Simulation summary

Calculations on an Au dopant on a Zn site (Au$_{Zn}$) in Ba$_2$ZnO$_3$ in C2/c, no. 15 (1 in 4) with BEEF-vdW (remark: doubtful: it includes the strain energy of another functional's geometry) yield a substitutional energy of 3.44 eV.

Calculations on B substituting for C in AlNbCN in P3m1 (1 in 9) with SevenNet-l3i5 (machine-learned potential) yield a substitutional energy of 0.97 eV.

Calculations on Mn substituting for Nb in L12 NbRu3 in Pm-3m (1 in 8) with AM05 (remark: doubtful: it includes the strain energy of another functional's geometry) yield a substitutional energy of 1.26 eV.

With DFT-r2SCAN, we obtain for Ta substituting for Y in MgYAg6 in C2/m (1 in 4) a substitutional energy of 2.62 eV.

With BLYP, we obtain for S substituting for N in Ba3FeN3 in P63/m (1 in 12) (remark: doubtful: it includes the strain energy of another functional's geometry) a substitutional energy of -0.65 eV.

With PET-OMat-S (machine-learned potential), we obtain for a Cd dopant on a Zn site (Cd$_{Zn}$) in ZnSb$_2$ in P4$_3$2$_1$2, no. 96 (1 in 8) a substitutional energy of 0.14 eV.

With DFT-PBEsol, we obtain for a Li dopant on a Zn site (Li$_{Zn}$) (site 3 of 3) in SrZn$_3$ in C2/m, no. 12 (1 in 27) a substitutional energy of 0.16 eV.

With HSE06+D3(BJ), we obtain for Sb substituting for Se (3-fold site) in rhombohedral Bi2Se3 in R-3m (1 in 21) (remark: doubtful: it includes the strain energy of another functional's geometry) a substitutional energy of 1.52 eV.